Computed values

Task: estimate the r2SCAN result for monoclinic Fe3Co5 (Pm, #6).
Answer: mean density of states in a window of roughly ±0.2 eV centred on EF 0.581 states/eV per atom, degree of spin polarisation around EF -56.27 % and maximum spin magnetic moment on a single atom 2.820 Bohr magnetons

Task: estimate the PBEsol result for tetragonal PbSnAs2 (I-42d, #122) (remark: doubtful).
Answer: mean density of states in a window of roughly ±0.2 eV centred on EF 0.164 states/eV per atom

Q: What does LAK give for trigonal CdSiSbCl (P3m1, #156)?
A: The mean density of states in a window of roughly ±0.2 eV centred on EF is 0.512 states/eV per atom.

Q: What does PBE give for ScCo3C (Pm-3m) (remark: doubtful)?
A: The mean density of states in a window of roughly ±0.2 eV centred on EF is 0.369 states/eV per atom.